Computed values

r²SCAN run on amorphous Ga-Zn-O with Ga:Zn = 1:2, O atom (bonded to 2 Ga and 1 Zn; 3.29 Å from the defect) at interstitial H (charge -1; as H on metal; nearest metals Zn at 1.7 Å, Zn at 1.7 Å, Zn at 2.6 Å, Ga at 2.6 Å and Zn at 3.4 Å) (remark: such values missed their lab check; a learned potential made the glass; usually not the lowest form at this charge; the sign means little, as η is near 1) finished: quadrupole coupling C_Q of ¹⁷O = 5.10 MHz, field-gradient asymmetry η = 0.96
PBEsol (partly with r²SCAN force constants) + T-matrix and Boltzmann transport run on C in Fd-3m, No. 227, substitutional tellurium, charge state +2, free-carrier scattering neglected (remark: the same calculation in r2SCAN missed its lab check on dopants that give free carriers; rough, as it's largely extrapolated to long waves; from a small supercell, whose images affect the defect strongly) finished: lattice thermal conductivity at 300 K (1e21 defects/cm³) = 109 W/(m K)
HSE run on V_O in an a-SiO₂ stack with Ru(0001) electrodes on both sides and 1.1 excess O/nm², in amorphous SiO₂, 6.0 Å from the outermost electrode layer at interface 1, site with 2 Si nearest neighbours, areal density 10.5×10¹³ cm⁻² (remark: one site in one model; run without spin) finished: charge state at the electrode's Fermi level = 0.00 e, number of Bader electrons that the electrode gains from the defect = 0.00, shortest distance across the vacancy, Si-Si = 2.37 Å
PBE0-D3(BJ)/SMD//B3LYP-D4 run on Ge–Si bond oxidation in Ge(SiH₃)(OH)₂-SiH₃ (SiGe cluster model) by aqueous H₂O₂, microsolvated by 6 additional H2O, c(etchant) = 1 mol/L, oxidation in multiple steps (remark: this method missed its lab check) finished: Gibbs energy of the reactant complex relative to the separated reactants (25 °C) = 8.9 kJ/mol, Gibbs energy of the first transition state relative to the separated reactants (Si-O forms and 3 H transfers, 25 °C) = 74.1 kJ/mol, Gibbs energy of the first intermediate relative to the separated reactants (with the bond whole, 25 °C) = 47.3 kJ/mol, Gibbs energy of the second intermediate relative to the separated reactants (with the bond broken and nothing in its place, 25 °C) = 39.9 kJ/mol, Gibbs energy of the third transition state relative to the separated reactants (Ge-O forms, O-O breaks and 2 H transfers, 25 °C) = 76.7 kJ/mol, Gibbs energy of the product complex relative to the separated reactants (25 °C) = -422.3 kJ/mol
ωB97X-D3(BJ) run on product complex of the gas-phase ligand exchange Al(CH3CH(CH3)O)(CH3)2 + AlCl3 → Al(CH3CH(CH3)O)(CH3)Cl + Al(CH3)Cl2, 2S+1 = 1 finished: Al-C distance (bond that the reaction forms) = 1.93 Å, Al-C Mayer bond order (bond that the reaction forms) = 1.16
a collision-limit estimate on r²SCAN-D4//PBE0-D3(BJ) with Lindemann falloff run on gas-phase reaction CH3C(CH3)NCCH → CH3CNCCH + CH3 (remark: not checked against measurements) finished: log10 of an upper bound on the rate constant in s⁻¹ (300 °C, in 100 Pa of N2) = -13.9
PBE0-D3(BJ)//ωB97X-D3(BJ) run on gas-phase dissociative electron attachment e⁻ + WO2Et2 → W(O)Et2 + O⁻ (remark: not checked against measurements; a ground state's spin is unsure) finished: thermochemical threshold energy at 0 K = 6.19 eV
r²SCAN with half a core hole run on a-In–Ga–Zn–O with cation ratio In:Ga:Zn = 4:2:3, O atom (of a hydroxyl; neighbours Zn at 2.00 Å (which has 4 O), In at 2.13 Å (6 O), In at 2.22 Å (6 O); H at 1.026 Å; 1.03 Å from the defect) at interstitial H (charge +1; as a hydroxyl; nearest metals Zn at 2.2 Å, Zn at 2.6 Å, In at 2.6 Å, In at 2.7 Å and In at 2.8 Å) (remark: such values missed their lab check; a learned potential made the glass) finished: shift of the onset of the O K-edge absorption (relative to the same atom without the defect) = 1.96 eV, shift of the centroid of the O K-edge absorption (relative to the same atom without the defect) = 1.63 eV